DFT results

compound & case & functional & remark & adsorption energy E$_{ads}$ (negative = bound) [eV] & adsorption energy relative to that on the clean surface (positive = destabilized) [eV] \\
\hline
Ni(iPr-dad)2 adsorbed on Al/Ni-terminated NiAl(110) precovered with 7.3 CH3 per nm² & 1.64 nm² cell, iPr-dad: 1,4-diisopropyl-1,4-diazabutadiene & rev-vdW-DF2 & this method missed its lab check on clean surfaces & -0.75 & 0.41 \\